We ran HSE06 on a Na-on-Zn substitution next to a S-on-O substitution in zinc(II) oxide (charge 0, spin 1/2, about C3v symmetry, nucleus: O with 4 Zn at 1.96 to 1.98 Å, 3.21 Å from the atom with the most spin, mean of 3 alike) (remark: this charge is never the stable one) and found that its isotropic ¹⁷O hyperfine coupling a is -8.62 MHz, its axial ¹⁷O hyperfine coupling b (A∥ = a + 2b) is -8.57 MHz, its net spin on the atom (in its Voronoi cell) is 0.049 electrons, its net s spin on the atom (in its PAW sphere) is 0.001 electrons and its net p spin on the atom (in its PAW sphere) is 0.045 electrons.
We ran LDA on wurtzite AlN with Y on 25% of the cation sites, with the dopants confined to every second basal plane (stress-free, Al36Y12N48 cell, uniform polarization reversal through the layered hexagonal structure) and found that its spontaneous polarization (half the charge switched along c) is 117.2 μC/cm².
We ran RPBE//rev-vdW-DF2 on the reaction Zr(CH3)CpCl2* + H* → ZrCpCl2* + CH4* on Al-terminated D023-ZrAl3(110) (remark: this method puts whole depositions too far uphill) and found that its reaction energy (each species adsorbed separately) is -1.03 eV.
We ran r²SCAN+rVV10 on a bilayer of GaSe-type Ga2SSe (S-Ga-Ga-Se from the bottom) on GaSe sliding from AbbA BaaB to AbbA CbbC stacking (site letters run upward, cations lowercase and anions uppercase, layers constrained to equal in-plane lattice constants) (remark: not checked against measurements) and found that its interlayer binding energy (in AbbA BaaB stacking) is 14.89 meV/Å², its sliding barrier (out of AbbA BaaB stacking) is 14.61 meV per unit cell, its sliding barrier per area (out of AbbA BaaB stacking) is 1.228 meV/Å² and its sliding barrier (out of AbbA CbbC stacking) is 13.18 meV per unit cell.
We ran r²SCAN+rVV10//rev-vdW-DF2 on the reaction CoCl2* → CoCl* + Cl* on Co/Si-terminated CoSi(100) precovered with 5.1 I per nm² (1.17 nm² cell) (remark: the same calculation in rev-vdW-DF2 missed its lab check on clean surfaces' barriers; the layer rearranges into a higher form than its reference, and a lower one may exist; the search may have missed a lower arrangement of the layer; the slab's lower magnetic state isn't used) and found that its energy of the transition state relative to the gas-phase reactant is -0.75 eV and its energy of the transition state less that on the clean surface, both relative to the gas is 1.93 eV.
When the loss of one H atom from adsorbed CH3C(CH)NH2 to the Co/Si-terminated CoSi2(110) surface, leaving CH3C(C)NH2* and H* is calculated with harmonic transition-state theory on r²SCAN+rVV10//rev-vdW-DF2 (remark: the same calculation in rev-vdW-DF2 missed its lab check on barriers), the log10 of the forward rate constant in s⁻¹ (200 °C) is -0.1, the log10 of the forward rate constant in s⁻¹ (300 °C) is 2.6, the log10 of the forward rate constant in s⁻¹ (400 °C) is 4.5 and the log10 of the backward rate constant in s⁻¹ (300 °C, per site at unit coverages) is 5.0.
When the band of the Si-H stretch of SiH bonded to Ge and two Si (one mode per cell) beside the reacting site before the step SiH2Cl2(g) → SiH2Cl* + Cl* (at two bonded surface atoms (bare Si and bare Ge)) on H-terminated Si(110) (apart from the reaction site) (supercell cross-section 1.3 nm²) is calculated with r²SCAN+rVV10, the harmonic wavenumber is 2130 cm-1, the anharmonic wavenumber (Morse estimate) is 2049 cm-1 and the harmonic wavenumber with D in place of H is 1531 cm-1.
We ran HSE06 on a Mg-on-Hf substitution next to a missing O atom in ferroelectric orthorhombic hafnia (charge -1, spin 1/2, on the O site with 3 Hf at a mean 2.10 Å, about C1 symmetry, nucleus: O with 4 Hf at 2.10 to 2.32 Å, 2.2 Å from the atom with the most spin) (remark: the electron may be partly the host's own) and found that its isotropic ¹⁷O hyperfine coupling a is -17.9 MHz, its axial ¹⁷O hyperfine coupling b (A∥ = a + 2b) is -4.70 MHz, its quadrupole coupling eQVzz/h of ¹⁷O is -1.02 MHz, its field-gradient asymmetry η is 0.84, its net spin on the atom (in its Voronoi cell) is 0.076 electrons and its net s spin on the atom (in its PAW sphere) is 0.002 electrons.
When a Sc-on-Hf substitution next to a Ta-on-Hf substitution in HZO (Pc) (ordered alloy, lowest-energy configuration for each charge state) is calculated with HSE06 (remark: the supercell may bias an open shell's anisotropy; not checked against measurements), the lowest principal value of the elastic dipole (positive if it expands the crystal) (charge +1, Fermi level at the valence band top) is -6.4 eV, the middle principal value of the elastic dipole (positive if it expands the crystal) (charge +1, Fermi level at the valence band top) is -2.8 eV and the highest principal value of the elastic dipole (positive if it expands the crystal) (charge +1, Fermi level at the valence band top) is -2.1 eV.
When V_Ga close to the coherent Al0.5Ga0.5N/GaN(0001) heterointerface, Al0.5Ga0.5N strained to GaN (interface 1 (Ga-polar (0001) GaN vs Al0.5Ga0.5N), 4.1 Å into Al0.5Ga0.5N, 4 N nearest neighbours) is calculated with HSE06 (remark: one site in one model), the net spin moment (charge state -2) is 1 μB, the shortest distance across the vacancy, N-N (charge state -2) is 3.52 Å and the largest Hirshfeld spin of one atom, on N (charge state -2) is 0.73 μB.
When N on O's site next to Zr on Si's site in α-quartz SiO2 (P3221) (in its lowest form at each charge) is calculated with r2SCAN (remark: the supercell may bias an open shell's anisotropy; depends on the cell's size; not checked against measurements), the slope of the formation energy with tensile biaxial strain in the (001) plane (charge +2, Fermi level at the valence band top) is -79 meV/%, the slope of the formation energy with tensile strain under uniaxial stress along [100] (charge +2, Fermi level at the valence band top, minimum over orientations) is -132 meV/% and the slope of the formation energy with tensile strain under uniaxial stress along [100] (charge +2, Fermi level at the valence band top, maximum over orientations) is 72 meV/%.
We ran optB88-vdW//rev-vdW-DF2 on the reaction Ru(C6H6)(chd)* → Ru(cyclo[CCHCHCHCHCH])(chd)* + H* on Al-terminated RuAl(100) precovered with 1.9 CH3CH(CH2)CH3 per nm² (1.61 nm² cell, chd: 1,3-cyclohexadiene) (remark: the same calculation in rev-vdW-DF2 missed its lab check on clean surfaces' barriers; the barrier may be too low, as DFT didn't follow the whole path; any barrier to entering the layer is left out) and found that its energy of the transition state relative to the gas-phase reactant is -0.48 eV.
We ran B3LYP-D4/C-PCM with no outer waters on aqueous [Ti(C6H4O2)(OH)(H2O)4]⁺ (pentagonal bipyramidal, singlet, ligand bound by 2 phenolic O; ligand, in any protonation state: catecholate) and found that its O-H bond length of the most positive H is 0.971 Å, its zero-point energy is 527.1 kJ/mol and its coordination number of Ti is 7.
We ran harmonic transition-state theory on rev-vdW-DF2 on the reaction SiH4* + F* → SiH3* + HF* on Si-terminated IrSi(011) (axes b < a < c) precovered with 5.1 F per nm² (1.57 nm² cell) (remark: this method missed its lab check on clean surfaces' barriers; the barrier may be too high, as the path starts above the reactants' lowest state; DFT didn't follow the whole path) and found that its log10 of the backward rate constant in s⁻¹ (300 °C, per site at unit coverages) is -6.0.
We ran RPBE//r²SCAN+rVV10 on the reaction N-H* + ZrCp(NMe2)3 → N-Zr(NMe2)3* + CpH (first ligand exchange) on β-Si3N4(0001) with 6.0 NH2 and 6.0 NH per nm² (1.50 nm² cell) (remark: r2SCAN+rVV10 missed its lab check on barriers; a higher saddle may lie on the way) and found that its activation barrier (from the adsorbed state) is 2.83 eV, its transition-state energy (relative to the separated reactants) is 3.28 eV, its reverse barrier (from the adsorbed products) is 1.30 eV and its overall barrier (largest rise from any state to a later one, desorption included) is 3.28 eV.
We ran r²SCAN with HSE06 band edges on Pb on Si's site in ZrSiO4 (I41/amd) (in the growth that favours it most, with chemical potentials relative to the elements of -1.45 eV for Pb and -7.11 eV for Si) (remark: not converged with the cell's size; an unsure finite-size correction; not checked against measurements) and found that its formation energy with Fermi level at valence band top (charge +3) is 1.30 eV.
We ran r2SCAN on a Ga atom (bonded to 5 O; 3.48 Å from the defect) at interstitial H (charge -1; as H on metal; nearest metals Zn at 1.6 Å, Zn at 1.7 Å, Zn at 2.8 Å, Ga at 3.0 Å and Zn at 3.1 Å) in amorphous Ga-Zn oxide (Ga:Zn = 2:1) (remark: such values missed their lab check; a learned potential made the glass; usually not the lowest form at this charge) and found that its quadrupole coupling C_Q of ⁷¹Ga is -26.0 MHz and its field-gradient asymmetry η is 0.38.
We ran r2SCAN on an O atom (neighbours Ga at 1.90 Å (which has 4 O), In at 2.08 Å (5 O), In at 2.19 Å (6 O); 2.47 Å from the defect) at interstitial H (charge -1; as H on metal; nearest metals Zn at 1.6 Å, Ga at 1.8 Å, In at 3.1 Å, In at 3.3 Å and In at 3.3 Å) in amorphous phase of In-Ga-Zn-O with 3:1:1 cation stoichiometry (remark: not checked against measurements; a learned potential made the glass; usually not the lowest form at this charge; without the cell's charged background, about 0.2 eV higher per unit of positive charge; with the core hole its sign may differ) and found that its initial-state O 1s binding-energy shift (relative to its element's mean in the defect-free film) is -0.57 eV and its initial-state O 1s binding-energy shift (relative to the same atom without the defect) is -0.58 eV.
We ran HSE06 on r²SCAN geometries on an O atom (bonded to 2 In and 2 Zn; 2.60 Å from the defect) at an O vacancy (charge +2; the missing O was bonded to 2 In and 2 Zn; nearest metals Zn at 2.2 Å, In at 2.5 Å, In at 2.6 Å, Zn at 2.7 Å and Zn at 3.1 Å) in amorphous oxide of In and Zn in the atomic ratio 1:2 (remark: such values missed their lab check; a learned potential made the glass) and found that its quadrupole coupling C_Q of ¹⁷O is -2.69 MHz.
When a K-on-Al substitution in alpha-aluminum oxide (R-3c) is calculated with HSE06, the distance from the K atom to its nearest neighbour, O (charge 0) is 2.16 Å and the displacement of the K atom from the lattice site (charge 0) is 0.55 Å.
We ran optB88-vdW//rev-vdW-DF2 on the reaction O2* → 2 O* on Ru(0001) precovered with 5.9 CH3 per nm² (1.02 nm² cell) (remark: the same calculation in rev-vdW-DF2 missed its lab check on clean surfaces' barriers; an adsorbed state may be short-lived) and found that its activation barrier from the adsorbed reactant is 0.03 eV.
We ran r2SCAN on wurtzite-structure AlN containing 16.7 at.% zinc and 16.7 at.% silicon relative to total cations ((0001) layer, +3% biaxial strain, one quasi-random Al32Zn8Si8N48 structure, lowest polarization-inversion path found with no constraint on the path, 48 formula units) (remark: not checked against measurements) and found that its switching barrier is 81.1 meV per formula unit.
When gaseous Mo(SiH3O)2(acac)2 (acac: acetylacetonate) is calculated with ωB97X-D3(BJ), the dipole moment is 5.29 D.
We ran LAK on r²SCAN geometries on an In atom (with a share of the trapped electrons; neighbours O at 2.07, 2.15 and 2.34 Å; H at 2.00 Å; nearest metal In at 2.92 Å; 1.66 Å from the defect) at an O vacancy with one H 2.1 Å away (charge -1; as H on metal; the missing O was bonded to 3 In and 1 Zn; the metals nearest to the vacant site are In at 1.6 Å, In at 1.8 Å, Zn at 2.4 Å, In at 2.8 Å and In at 3.5 Å) in amorphous phase of In-Ga-Zn-O with 10:1:1 cation stoichiometry (remark: such values missed their lab check, which had only other elements; a learned potential made the glass; it may ionize in a larger cell; metals trap two of the electrons, and in HSE06 such forms are almost never as stable as charge +1) and found that its quadrupole coupling C_Q of ¹¹⁵In is -196 MHz and its field-gradient asymmetry η is 0.53.